clean Ru(0001) surface versus an a-HfO₂ surface with 6.7 OH groups per nm², initial uptake of tetrakis(tert-butoxo)hafnium after the inhibitor butanal (100 Pa; a full layer wherever it stays), precursor pressure at the surface 10 Pa by transition-state theory on r²SCAN+rVV10 (no better than guessing on published processes) (remark: this method missed its lab check on sticking probabilities; first steps on ideal surfaces, not a film's selectivity; one patch of a glass that a learned potential made; this approach missed its lab check on selectivity; uptake on HfO2 is rough; uptake on Ru(0001) may be too high) → log10 of the uptake rate ratio of Ru(0001) to HfO₂ at 150 °C -17.0, log10 of the uptake rate ratio of Ru(0001) to HfO₂ at 250 °C -15.6, log10 of the uptake rate ratio of Ru(0001) to HfO₂ at 350 °C -14.6